First-principles data

Compound	Symmetry	Theory	Result	experiment
MnNaB<sub>2</sub>O<sub>5</sub>	C2/c, monoclinic	r²SCAN+U	calculated least direct gap 1.77 eV	-
ZnPS3	I41	HSE06 hybrid DFT	calculated least direct gap 4.03 eV	-
rubidium magnesium arsenide RbMgAs	P2<sub>1</sub>3, cubic	HSE06 hybrid DFT	calculated least direct gap 1.66 eV	-
BaB<sub>2</sub>O<sub>4</sub>	P-1, triclinic	r2SCAN meta-GGA	calculated least direct gap 5.65 eV	-
NaCaP	Pnma	HSE06 hybrid DFT	calculated least direct gap 2.34 eV	-
MnPd2F6	P-31m	HSE06 hybrid DFT	calculated least direct gap 2.87 eV; density 5.22 g/cm³	-
AgIO<sub>3</sub>	P2<sub>1</sub>2<sub>1</sub>2<sub>1</sub>, orthorhombic	HSE06 hybrid DFT	calculated least direct gap 4.16 eV	AgIO3 (Pca21): band gap 3.4 eV (approximate value)
K2NaLaAs2	Ibam	HSE06 hybrid DFT	calculated least direct gap 1.66 eV	-